Calculated properties

1. Fe₃V₂P₆O₂₄Te (P1, no. 1): r²SCAN+U nearest neighbours (P–O) 1.51 Å, nearest neighbours (Fe–O) 1.92 Å, nearest neighbours (V–O) 2.06 Å, nearest neighbours (O–Te) 2.11 Å